We ran transition-state theory on rev-vdW-DF2//r²SCAN+rVV10 on the reaction [C5H9O2]* + Hf(NMe2)4 → NMe2* + [C5H9O2]Hf(NMe2)3 (Hf(NMe2)4 = tetrakis(dimethylamido)hafnium) at a full inhibitor layer of pivalic acid (bound by tBuCOOH + NH2* → C5H9O2* + NH3; 3.4 per nm²), less one molecule per cell, on amorphous Si3N4 with 4.3 NH2 and 4.3 NH per nm² (1.16 nm² cell, gas at 10 Pa) (remark: not checked against measurements; from a constrained structure, not a true saddle; its edge-sharing tetrahedra may be unusually reactive; one patch of a glass that a learned potential made; the final products' energy is unknown; the slab has a lower form; with estimated vibrations) and found that its log10 of the net rate per site in s⁻¹, ignoring competing reactions (150 °C) is -44.5, its log10 of the net rate per site in s⁻¹, ignoring competing reactions (250 °C) is -37.3 and its log10 of the net rate per site in s⁻¹, ignoring competing reactions (350 °C) is -32.4.

We ran transition-state theory on optB88-vdW//r²SCAN+rVV10 on the reaction InMe3 → InMe2* + Me* (InMe3 = trimethylindium) at a full inhibitor layer of aniline (bound by aniline → C6H6N* + ½ H2; 2.6 per nm²), less one molecule per cell, on bare (110) face of molybdenum (1.54 nm² cell, gas at 10 Pa) (remark: not checked against measurements; an upper limit; other bonds change too; with estimated vibrations) and found that its log10 of the net rate per site in s⁻¹, ignoring competing reactions (150 °C) is 4.3, its log10 of the net rate per site in s⁻¹, ignoring competing reactions (250 °C) is 4.3 and its log10 of the net rate per site in s⁻¹, ignoring competing reactions (350 °C) is 4.2.